Simulation summary

MACE-MPA-0 (machine-learned potential) predicts that BaLa2Fe (R3m) (remark: without LO-TO splitting) has a top optical phonon of 104 cm⁻¹.
GGA-PBEsol predicts that KRb3Ge2As4 (Cm, #8) has a longitudinal speed of sound in a polycrystal of 2.909 km/s, a transverse speed of sound in a polycrystal of 1.543 km/s and an elastic Debye temperature of 161.3 K.